Computed values

compound & case & method & remark & result \\
\hline
pristine surface of amorphous InGaZnO$_4$ & surface Ga atom (bonded to 4 O, and to O of the adsorbate; 1.9 Å below the adsorbate-free surface's top heavy atom) beside intact adsorbed Si(OEt)4, adsorbed at an areal density of 0.86/nm² & HSE06 ΔSCF on r2SCAN+rVV10 geometries & its lab check passed, but had no case like this; one small patch, and a learned potential made the glass; at best metastable, as a reacted form is lower & Ga 2p3/2 binding energy shift relative to the substrate peak 0.29 eV \\
hydroxyl-covered β-Ga$_2$O$_3$(010) slab with 5.8 terminal and 5.8 bridging OH per nm² of surface & surface Ga atom (bonded to 5 O, and to O of the adsorbate; 1.8 Å below the adsorbate-free surface's top heavy atom) beside the adsorbed product of the step O-H* + MoO2Cl2 → O-MoO2Cl* + HCl, adsorbed at an areal density of 0.73/nm² & r2SCAN ΔSCF on r2SCAN+rVV10 geometries & its lab check passed, but had no case like this; the product may have lower forms & Ga 2p3/2 binding energy shift relative to the substrate peak 0.02 eV; initial-state Ga 2p3/2 chemical shift referenced to the substrate signal -0.14 eV; ΔBE_final(Ga 2p3/2) vs. substrate peak 0.16 eV \\